{"compound": "Si0.5Ge0.5(100)-p(2×2) (bare surface, buckled dimers)", "system": "B2H6 adsorbed, 1.22 nm² of surface per supercell", "method": "r²SCAN+rVV10", "remark": "one random arrangement of the alloy", "shortest hydrogen–silicon distance, from the molecule to the surface [Å]": 1.92, "maximum B-H bond elongation upon adsorption [%]": 4}
{"compound": "bare Si(100) in the p(2×2) buckled-dimer reconstruction", "system": "methylsilane adsorbed, 1.18 nm² of surface per supercell", "method": "r²SCAN+rVV10", "shortest hydrogen–silicon distance, from the molecule to the surface [Å]": 1.76, "maximum Si-H bond elongation upon adsorption [%]": 5}
{"compound": "dried non-crystalline SiO2 featuring exposed, strained Si sites and free OH groups at an areal density of 1.4 nm⁻²", "system": "Si3H8 adsorbed, 1.45 nm² of surface per supercell", "method": "r²SCAN+rVV10", "remark": "one patch of a glass that a learned potential made; the slab has a lower form", "shortest hydrogen–silicon distance, from the molecule to the surface [Å]": 2.94}